We ran GGA-PBEsol on GB diffusion of S in the Σ5 (210)[001] symmetric tilt GB of fcc Ir (remark: the same calculation in r2SCAN missed its lab check) and found that its Em of the substitutional S–Ir vacancy pair along [001] is 1.62 eV, its Em of the substitutional S–Ir vacancy pair along [12̄0] is 2.00 eV, its barrier to sulfur migration by an interstitial or interstitialcy mechanism along [001] is 1.19 eV and its barrier to sulfur migration by an interstitial or interstitialcy mechanism along [12̄0] is 1.66 eV.
When a complex of a B atom occupying a Si lattice site and a Ti atom occupying a Hf lattice site in zircon-type HfSiO₄ (charge -1, C2v symmetry, local vibrational mode: the 3rd highest of 4, in a phonon gap) is calculated with HSE06 at r2SCAN's lattice (remark: its lab check passed, but had no case like this), the mode frequency (harmonic) is 790 1/cm.
When HfSi₂ [Cmcm] (C49 structure, axes c < a < b, in tension along [100], other stresses relaxed) is calculated with r²SCAN, the E (small strain) is 211 GPa.
When Nb on Hf's site next to Sr on Hf's site in monoclinic HfO2 [P21/c] (charge -2, spin 1/2, about C1 symmetry, nucleus: Nb with 7 O at 1.93 to 2.32 Å, part of the defect and with the most spin) is calculated with PBEsol on HSE06 geometries, the Voronoi atomic spin population ρ is 0.659 electrons.
When a threefold-coordinated Ga atom with one dangling bond and three N neighbours, near the interface between SiO₂ and the polar faces of Al₀.₂₅Ga₀.₇₅N (0.6 Å into the Al0.25Ga0.75N from interface 1, the metal face, (0001), of Al0.25Ga0.75N against SiO2, total charge 0, reaction: Ga• + H2 → Ga-H + H) is calculated with LC-ωPBE (remark: one path at one site in one model; not checked against measurements), the E(separated products) − E(separated reactants) is 1.02 eV.
We ran r2SCAN ΔSCF on the O atom (of those within 4 Å) whose 1s level changes most at an O vacancy holding two H (charge 0) in amorphous indium-zinc oxide (5:1 In:Zn) (remark: not checked against measurements; a learned potential made the glass; some sites aren't minima in HSE06; some sites include a lasting rearrangement of the glass) and found that its avg. ΔBE(O 1s) (8 sites, vs. mean O BE of the defect-free film) is -0.12 eV, its Eb(O 1s, lowest of 8 sites) − Eb(O 1s, defect-free film mean) is -0.82 eV, its shift in O 1s core-electron binding energy (ΔCEBE) from the O average of the film without defects, maximum of 8 sites is 0.26 eV, its dispersion (1 s.d.) of oxygen 1s core-level shifts among 8 sites is 0.35 eV, its average O 1s binding energy of the 3 sites bonded to 3 In and 1 Zn minus the average for O in the defect-free film is -0.19 eV and its O 1s core-level shift (CLS) averaged over the 4 sites with 4 In as bonded neighbours and referenced to the mean O binding energy in the defect-free film is 0.10 eV.
When a surface Cu atom (bonded to 8 Cu, and to Si of the adsorbate; level with the adsorbate-free surface's top heavy atom) beside reacted SiCl4 (split into Cl3Si (on Cu) and Cl (on Cu)) on bare Cu(100) surface (coverage 0.99 per nm²) is calculated with r2SCAN ΔSCF on r2SCAN+rVV10 geometries (remark: its lab check passed, but had no case like this; other products may be lower), the Cu 2p3/2 binding energy (referenced to the Fermi level, calibrated to one measured line) is 933.15 eV, the EB(Cu 2p3/2) − EB(substrate Cu 2p3/2) is 0.34 eV, the initial-state contribution to the substrate-referenced copper 2p3/2 binding-energy shift is 0.46 eV and the final-state (screening) contribution to the Cu 2p3/2 binding energy shift from the substrate line is -0.12 eV.
We ran PBEsol ΔSCF on r2SCAN+rVV10 geometries on a surface Sn atom (bonded to 5 O, and to N of the adsorbate; 1.9 Å below the adsorbate-free surface's top heavy atom) beside the adsorbed product of the step OH* + N2H4 → NHNH2* + H2O on hydroxylated rutile SnO₂(110) slab, 4.7 terminal OH and 4.7 μ-OH per nm² (coverage 0.78 per nm²) (remark: its lab check passed, but had no case like this; its calibration, in a metal, may not carry over; the product may have lower forms) and found that its Sn 3d5/2 binding energy (referenced to the vacuum level of the adsorbate-free surface, calibrated to one measured line) is 491.74 eV.
When the band of the O-H stretch of weakly hydrogen-bonded OH bonded to Si (one mode per cell) at the reacting site after the step O-SiMe3* + AlMe2(OiPr) → O-AlMe(OiPr)* + SiMe4 (earlier: SiMe3(NMe2) binds at O-H and loses NMe2 as HNMe2) on α-cristobalite SiO2(101) with 4.9 single silanols per nm² (1.6 nm² cell) is calculated with GGA-PBEsol (remark: the product may have lower forms), the average interatomic distance in the bonds that stretch is 0.988 angstrom.
We ran HSE06 on r2SCAN geometries on an O atom (bonded to 2 Ga and 1 Zn; 2.79 Å from the defect) at an O vacancy holding one H (charge -1; as H on metal; the missing O was bonded to 2 Ga and 2 Zn; nearest metals Ga at 1.6 Å, Ga at 2.1 Å, Zn at 2.4 Å, Zn at 3.3 Å and Zn at 3.4 Å) in amorphous Ga-Zn oxide (Ga:Zn = 2:1) (remark: such values missed their lab check; a learned potential made the glass; metals trap two of the electrons; includes a lasting rearrangement of the glass) and found that its NQCC C_Q for ¹⁷O is 5.11 MHz.
When an In atom (bonded to 6 O; 3.93 Å from the defect) at an O vacancy with one H 2.3 Å away (charge -1; as H on metal; the missing O was bonded to 1 In and 3 Zn; the metals nearest to the vacant site are In at 1.5 Å, Zn at 1.7 Å, Zn at 1.9 Å, Zn at 2.4 Å and Zn at 3.4 Å) in amorphous indium-zinc oxide (1:1 In:Zn) is calculated with HSE06 on r2SCAN geometries (remark: such values missed their lab check, which had only other elements; a learned potential made the glass; it may ionize in a larger cell; metals trap two of the electrons, and in HSE06 such forms are almost never as stable as charge +1), the indium-115 quadrupolar coupling C_Q is 113 MHz.
When the reaction Ga* + Cl* + Htfac(g) → Ga(tfac)* + HCl(g) (tfac = trifluoroacetylacetonate) at a top Ga atom (originally bonded to 3 N and 2 Cl) on GaN(0001) with three Cl for every four top Ga atoms (1.05 nm² cell) is calculated with RPBE//r2SCAN+rVV10 (remark: not checked against measurements; the polar slab has an unscreened field), the ligand uptake energy (negative = exothermic) is 1.64 eV.
When the etch step (*Ge)(*Si)Si(OH)2 + H2O(g) + H2O(g) → (*Si)Si(OH)3 + *GeH + H2O(g) (H2O breaking the Si-Ge back bond, with a second H2O as the proton's relay; once the site has reacted with 1 H2O) on (2×1)-reconstructed Si₀.₅Ge₀.₅(100) surface with each dimer atom terminated by one hydrogen atom (at the Si that starts bonded to O at 1.64, O at 1.65, Si at 2.36 and Ge at 2.40 Å, whose 2.40 Å bond breaks, 1.22 nm² cell) is calculated with r2SCAN+rVV10 (remark: its k-points omit Γ, so the gap may be too wide; one random arrangement of the alloy), the lowest unoccupied orbital energy ε_LUMO of the slab relative to E_vac (post-step, any volatile product removed) is -3.37 eV.
We ran harmonic transition-state theory on RPBE//rev-vdW-DF2 on SiH₂I₂(ads) → SiHI₂(ads) + H(ads) on Ni-terminated δ-Ni₂Si(100) (axes b < a < c), I-precovered at 5.7 nm⁻² (1.05 nm² cell) and found that its log10 of the backward rate constant in site⁻¹ s⁻¹ at 300 °C and unit coverages is 9.3 and its log10 of the reactive sticking probability at 300 °C, assuming no blocking by the layer is -14.0.
We ran r2SCAN ΔSCF on HSE06 geometries on a Si atom (bonded to 3 O at 1.61 to 1.65 Å and 1 Si at 2.52 Å; 1.3 Å from the defect's centre; 5.6 Å into the amorphous SiO2 from the other interface) at an O vacancy (charge 0; 5.6 Å into the amorphous SiO2 from the interface) in a stack of SiO₂-capped Si₀.₇₅Ge₀.₂₅(001) pseudomorphically strained to silicon (remark: atoms' shifts narrowly missed their lab check; one small model of the interface; the alloy is an ordered stand-in; the frozen core made Si's shifts 12% too large in test molecules; includes this model's interface dipole) and found that its Si 2p core-level shift relative to the mean binding energy inside defect-free Si₀.₇₅Ge₀.₂₅ is 3.75 eV.
When an Au atom occupying a Si lattice site in 3C-SiC (3C polytype, charge -1, spin 1, about C3v symmetry, nucleus: C with 3 Si at 1.81 to 1.82 Å and 1 Au at 2.11 Å, 2.11 Å from the atom with the most spin) is calculated with r2SCAN on HSE06 geometries (remark: the ground state is unsure; in a test radical the isotropic part was over 25% off the all-electron value), the ¹³C Fermi contact term a is -2.30 MHz and the anisotropic ¹³C HFC A_aniso (A∥ = A_iso + 2A_aniso) is -1.49 MHz.